Calculated properties

Compound	Space group	System	Theory	Remark	Result
quartz (silicon(IV) oxide)	P3221, No. 154	complex of a F interstitial defect and As replacing Si (F(i)–As(Si)), charge 0, atom: As with 4 O at 1.71 to 1.76 Å and 1 F at 1.77 Å, part of the defect	HSE06 ΔSCF on r2SCAN geometries	such values missed their lab check	As 3d core-level shift with respect to As_Si in the +1 charge state -1.69 eV
gaseous NiBr	-	name: nickel monobromide	ωB97M-V//ωB97X-D3(BJ)	not checked against measurements; the double hybrid and the other functionals disagree; a ground state's spin is unsure	EA_adiab 1.35 eV
half-Heusler ZrNiBi	-	r2SCAN-optimized geometry	PBEsol	-	ρ₀λ figure of merit in the constant-mean-free-path approximation 13.2 ×10⁻¹⁶ Ω m²
cation-terminated In0.5Ga0.5As(001)/Al2O3 heterostructure	-	O atom (bonded to 3 Al at 1.76 to 1.95 Å; 2.6 Å from the defect's centre; 5.6 Å into the amorphous Al2O3 from the interface) at an O vacancy (charge 0; 4.5 Å into the amorphous Al2O3 from the interface) in a stack	HSE06 ΔSCF	atoms' shifts narrowly missed their lab check; one small model of the interface; the alloy is an ordered stand-in	O 1s core-level shift relative to the same atom in the defect-free structure -0.22 eV
PhSH adsorbed on W(110), with half a layer of O in threefold hollows (2×1)	-	molecularly adsorbed at 0.88 per nm²	rev-vdW-DF2	-	shortest bond length between an S atom of the adsorbate and an W atom of the surface 2.63 Å
C–Ti pair (neutral atoms, isolated)	-	CM-frame energies, classical scattering off the repulsive wall of the lowest electronic state found	scalar-relativistic CCSD(T)	not checked against measurements	σMT(E = 100 eV) 1.90 Å²; σMT(E = 300 eV) 1.10 Å²; σMT(E = 1000 eV) 0.475 Å²; σMT(E = 3000 eV) 0.188 Å²
m-ZrO2(-111), clean before modification, with 6.8 O nm⁻² converted to 2 Br each	-	reaction O(surface) + 2 HBr(g) → 2 Br(surface) + H2O(g), 1.33 nm² slab cell	rev-vdW-DF2//r2SCAN+rVV10	not checked against measurements; a rebuilt layer, which a real surface needn't reach	ΔEr averaged over coverage from 0 to this value -0.58 eV; average reaction energy from 5.3 per nm² to this coverage 0.32 eV
asymmetric tilt GB with tilt axis [110], misorientation angle 12.7° and boundary planes (-6 6 7) and (-7 7 5) in CsCl-type RuAl	-	-	PBEsol	not checked against measurements	grain boundary energy (γgb) 1.39 J m⁻²
single Ni atom on suspended graphene with a hexavacancy (one C6 ring missing) whose 6 rim atoms are each saturated with one F	-	-	RPBE on r2SCAN+rVV10 geometries	not checked against measurements; a trap on the path costs more to leave	energy barrier for passing through the monolayer from the landing site 1.29 eV
amorphous In-Ga-Zn oxide (In:Ga:Zn = 2:2:1)	-	In atom (bonded to 5 O; 2.81 Å from the defect) at interstitial H (charge +1; as a hydroxyl; nearest metals In at 2.6 Å, In at 2.8 Å, In at 2.9 Å, In at 3.0 Å and Ga at 3.1 Å)	r2SCAN	not checked against measurements; a learned potential made the glass; without the cell's charged background, about 0.2 eV higher per unit of positive charge; with the core hole its sign may differ	initial-state chemical shift of the In 1s binding energy from its mean in the defect-free film -0.17 eV; In 1s binding energy shift in the initial-state approximation, relative to the same atom without the defect 0.17 eV
clean Ru(0001)	-	RuO4 adsorbed on a full inhibitor layer of trimethylamine (bound by NMe3 → C3H8N* + ½ H2; 3.2 per nm²), less one molecule per cell,, in-plane cell area 1.57 nm²	transition-state theory on r2SCAN+rVV10	not checked against measurements; with estimated vibrations	Arrhenius Ea for molecular desorption at 250 °C 4.80 eV; log10 of the pre-exponential factor for molecular desorption in s⁻¹ at 250 °C 17.7; log10(k_des/s⁻¹) for molecular desorption at 150 °C -39.5; log10(k_des/s⁻¹) for molecular desorption at 250 °C -28.5; log10(k_des/s⁻¹) for molecular desorption at 350 °C -21.1
Pb2ZrTiO6	R3m	La on Pb's site, on the 3a site with 9 O neighbours at a mean 2.77 Å	HSE06	a lower state may be missing; this method missed its lab check on levels	ZPL energy for hole capture by the 0 charge state 3.28 eV; Franck–Condon shift for hole capture at charge 0 0.75 eV; average phonon energy for hole capture in charge state 0 78 meV; Huang–Rhys factor S (lower bound, hole capture, q = 0) 9.6; classical barrier for nonradiative hole capture in charge state 0 2.12 eV; peak emission energy Eem for hole capture at charge 0 (if radiative) 2.53 eV
amorphous In-Ga-Zn oxide (In:Ga:Zn = 5:1:3)	-	O atom (of a hydroxyl; neighbours Ga at 1.96 Å (which has 4 O), In at 2.27 Å (6 O), In at 2.30 Å (6 O); H at 1.001 Å; 1.0 Å from the defect) at interstitial H (charge +1; as a hydroxyl; nearest metals Zn at 2.4 Å, In at 2.6 Å, Ga at 2.6 Å, In at 2.8 Å and In at 3.1 Å), 1 eV broadening, energy scale calibrated to ZnO's measured peak	r2SCAN with half a core hole	such values missed their lab check; a learned potential made the glass	X-ray absorption onset E_onset at the O K edge (0.25 Mb criterion) 533.76 eV; E_centroid (O K-edge XAS, 528–548 eV) 540.11 eV; photon energy of the 1st of 2 absorption maxima at the oxygen K edge 536.2 eV; E_peak (O K-edge XAS, 2nd of 2 peaks) 540.5 eV
bare (10-10) face of beta-Si3N4	-	surface N atom (bonded to 2 Si, and to Hf of the adsorbate; level with the adsorbate-free surface's top heavy atom; one of 2 alike) beside reacted HfCl4 (split into Cl2Hf (on N and Si) and 2 × Cl (on Si)), surface coverage 0.76 nm⁻²	PBEsol ΔSCF on r2SCAN+rVV10 geometries	its lab check passed, but had no case like this; other products may be lower	N 1s BE (vs. E_vac of the adsorbate-free surface, one-point calibration to experiment) 403.25 eV; N 1s binding energy shift relative to the substrate peak -0.41 eV
aqueous GaCl2(H2O)-SbH2 + HCl reaction (Ga–Sb cleavage, GaSb cluster model)	-	route starting with metal binding of the new group, in 1 M pre-associated etchant with 3 extra explicit solvent waters	PBE0-D3(BJ)/SMD//B3LYP-D4	this method missed its lab check; includes the metal's uptake of water; the metal may hold too few waters	relative Gibbs energy of the pre-reactive complex (25 °C, separated reactants as zero) 3.9 kJ/mol; Gibbs free energy of the first transition state (Ga-Cl bond formation and Ga-O bond cleavage) relative to the separated reactants at 25 °C 38.8 kJ/mol; G(first intermediate) − G(separated reactants) at 25 °C (intermediate with the bond intact and a new non-water group on the metal) -18.3 kJ/mol; Gibbs free energy of the second transition state (H transfer) relative to the separated reactants at 25 °C 48.7 kJ/mol; Gibbs free energy of the second intermediate (bond intact, new non-water ligand on the metal) relative to the separated reactants at 25 °C 29.3 kJ/mol; Gibbs energy ΔG of the Ga–Sb bond-breaking transition state TS3 at 25 °C referenced to infinitely separated reactants 50.7 kJ/mol
unsupported (001) nanosheet comprising 6 cationic layers of m-Hf0.5Zr0.5O2 (P21/c)	-	hafnium and zirconium occupying alternate planes, 2 HF added to each face of the 27 Å² cell	r2SCAN+rVV10	not checked against measurements; sensitive to the arrangement of H	ECoN in cation layer 1 (numbered from the side with the higher vacuum level) 6.7; ECoN in cation layer 2 (numbered from the side with the higher vacuum level) 6.8; ECoN in cation layer 3 (numbered from the side with the higher vacuum level) 6.7; ECoN in cation layer 4 (numbered from the side with the higher vacuum level) 6.7; ECoN in cation layer 5 (numbered from the side with the higher vacuum level) 6.7; ECoN in cation layer 6 (numbered from the side with the higher vacuum level) 6.7
He–Pb pair (neutral atoms, isolated)	-	lowest state found, referenced to the free atoms	scalar-relativistic ωB97M-V	not checked against measurements	V(r = 0.1 Å) 9941.2 eV; V(r = 0.125 Å) 6763.0 eV; V(r = 0.15 Å) 4806.4 eV; V(r = 0.2 Å) 2677.0 eV; V(r = 0.25 Å) 1659.9 eV; V(r = 0.3 Å) 1104.7 eV
O–Ne pair (neutral atoms, isolated)	-	lowest-lying electronic state obtained	scalar-relativistic r2SCAN	-	energy of the second-lowest electron configuration found relative to the lowest at r = 0.2 Å 0.69 eV; energy of the second-lowest electron configuration found relative to the lowest at r = 0.25 Å 0.47 eV; energy of the second-lowest electron configuration found relative to the lowest at r = 0.3 Å 0.54 eV; energy of the second-lowest electron configuration found relative to the lowest at r = 0.35 Å 0.46 eV; energy of the second-lowest electron configuration found relative to the lowest at r = 0.4 Å 0.02 eV; energy of the second-lowest electron configuration found relative to the lowest at r = 0.6 Å 0.07 eV
Al at the Σ13 (510)[001] symmetric tilt grain boundary in fcc Cu	-	substituting for Cu, 3.07 solute atoms per nm²	LAK + Landauer transport	the same calculation in r2SCAN missed its lab check on pure metals' clean boundaries; may not be converged	additional specific resistance due to the solute 0.060 fΩ m²; AR 0.176 fΩ m²; electron reflection coefficient R (mean) 16.5 %; Landauer G/A 0.9402 ×10¹⁵ S/m²
NiBi2	C2/m, No. 12	structure optimized with r2SCAN, axes chosen so that a > c > b	HSE06 + Boltzmann transport with a constant mean free path	the same calculation in r2SCAN missed its lab check; the mean Hall coefficient's sign depends on the scattering that is assumed	apparent carrier density 1/(e·abs(⟨RH⟩)) at 295 K 3.73 ×10²² cm⁻³; Hall mobility per nanometre of carrier mean free path (T = 295 K) 0.979 cm²/(V s)
Ca–Rh pair (neutral atoms, isolated)	-	spin-polarized (unrestricted), lowest state found	scalar-relativistic r2SCAN	-	N↑ − N↓ at 0.6 Å separation 1; N↑ − N↓ at 0.7 Å separation 1; N↑ − N↓ at 0.8 Å separation 1; N↑ − N↓ at 0.9 Å separation 1; N↑ − N↓ at 1 Å separation 1; N↑ − N↓ at 1.1 Å separation 1
P21/c Hf0.5Zr0.5O2 with 6.25% of the cations replaced by Sc, charge-balanced by O vacancies at 1.56% site concentration	-	epitaxially strained to the (001) plane of the polar phase at +1% biaxial strain, in its own lowest-energy orientation, single Hf15Zr15Sc2O63 SQS	r2SCAN+rVV10	-	mean qB(Sc) 2.12 e; mean qB(Hf) 2.72 e; mean qB(Zr) 2.68 e; mean qB(O) -1.35 e
3C-carborundum	-	silicon monovacancy (V_Si), 1×10²⁰ cm⁻³ of defects in the +2 charge state, neglecting phonon-carrier scattering	PBEsol (partly with r2SCAN force constants) + T-matrix and Boltzmann transport	the same calculation in r2SCAN missed its lab check on dopants that give free carriers; the defect's scattering is probably a little low; may not be converged in the phonon mesh; the change in the bonds probably reaches beyond the atoms calculated; rough, as its electronic state depends on the k-points; a lower structure may have been missed; this charge state may not be the stable one; sensitive to a small gap between the defect's levels	lattice thermal conductivity κL at 300 K for a boundary mean free path of 20 nm 25.9 W/m·K; lattice thermal conductivity κL at 300 K for a boundary mean free path of 100 nm 50.0 W/m·K; lattice thermal conductivity κL at 300 K for a boundary mean free path of 1000 nm 80.4 W/m·K
orthorhombic Pca2₁ HfO2	-	stress-free, single domain, axis 1 the long one and 3 along the polarization as counted from fluorite	r2SCAN	not checked against measurements	e33 -1.27 C/m²; e31 -1.81 C/m²; e32 -1.45 C/m²; e15 -0.29 C/m²; e24 0.63 C/m²
fluorinated β-phase Ga2O3(010) with 11.6 F per square nanometre	-	ligand transfer F* + AlCl(CH3)2 → Cl* + AlF(CH3)2, which hands Cl to a top Ga atom (originally bonded to 3 F and 2 O; already with 1 Cl in place of as many F), 1.37 nm² slab cell	r2SCAN+rVV10	this method missed its lab check on barriers; a higher saddle may lie on the way; the surface is metastable, as it has a lower form	intrinsic activation energy (relative to the adsorbed reactant) 0.49 eV; transition state energy with respect to the separated reactants -1.67 eV
gaseous Sn(CH2SiMe3)Cl3	-	name: trichloro(trimethylsilylmethyl)tin	B2GP-PLYP-D3(BJ)//ωB97X-D3(BJ)	not checked against measurements; the ion is at best metastable	adiabatic ionization potential 9.53 eV
Rh3InPbS2	R-3m, No. 166	r2SCAN-optimized geometry	PBEsol	-	specific Sharvin conductance, (0001) plane 0.107 ×10¹⁵ S/m²; specific Sharvin conductance, (10-10) plane 0.192 ×10¹⁵ S/m²; specific Sharvin conductance, (11-20) plane 0.190 ×10¹⁵ S/m²; specific Sharvin conductance, (10-11) plane 0.187 ×10¹⁵ S/m²
elemental tantalum	Im-3m, No. 229	(3 2 -1) surface plane, stepped surface with (110) terraces, unreconstructed	RPBE on rescaled PBEsol geometries	not checked against measurements	surface energy per unit area 2.46 J m⁻²
w-aluminium nitride	-	Hg replacing Al (HgAl), most stable configuration of each charge state	DD-r2SCAN	not checked against measurements	(−1/0) defect level above the top of the valence band 1.73 eV; pressure coefficient of the (0/-1) charge transition level with respect to the valence band edge 3 meV/GPa; linear pressure coefficient of E_CBM − ε(0/-1) 41 meV/GPa
N–P pair (neutral atoms, isolated)	-	lowest state found, head-on (180° c.m. scattering), c.m. energies	scalar-relativistic LDA	not checked against measurements	minimum interatomic separation R_min in a collision at 1 eV 1.131 Å; minimum interatomic separation R_min in a collision at 3 eV 1.104 Å; minimum interatomic separation R_min in a collision at 10 eV 1.035 Å; minimum interatomic separation R_min in a collision at 30 eV 0.917 Å; minimum interatomic separation R_min in a collision at 100 eV 0.716 Å; minimum interatomic separation R_min in a collision at 300 eV 0.4908 Å
interstitial H in amorphous In-Zn-O with an In/Zn atomic ratio of 2/1	-	number of atoms: 168, sample index: 1	HSE06 (relaxed in HSE06) + transition-state theory with r2SCAN prefactors	a learned potential made the glass; the activation energy is too high, to judge by measurements; the highest saddle's energy is only estimated	log10 of the defect diffusivity in cm²/s, charge +1, 100 °C -17.3; log10 of the defect diffusivity in cm²/s, charge +1, 200 °C -13.7; log10 of the defect diffusivity in cm²/s, charge +1, 300 °C -11.5; log10 of the defect diffusivity in cm²/s, charge +1, 400 °C -9.9
amorphous-phase InGaZnO4	-	O atom (bonded to 2 In, 1 Ga and 1 Zn; 3.69 Å from the defect) at an O vacancy holding one H (charge +1; as H on metal; the missing O was bonded to 1 In and 2 Ga; nearest metals Ga at 1.9 Å, Ga at 2.1 Å, In at 2.3 Å, Zn at 2.8 Å and Zn at 3.1 Å)	r2SCAN	not checked against measurements; a learned potential made the glass; includes a lasting rearrangement of the glass; without the cell's charged background, about 0.2 eV higher per unit of positive charge; with the core hole its sign may differ	initial-state chemical shift of the O 1s binding energy from its mean in the defect-free film 0.03 eV; O 1s binding energy shift in the initial-state approximation, relative to the same atom without the defect 0.02 eV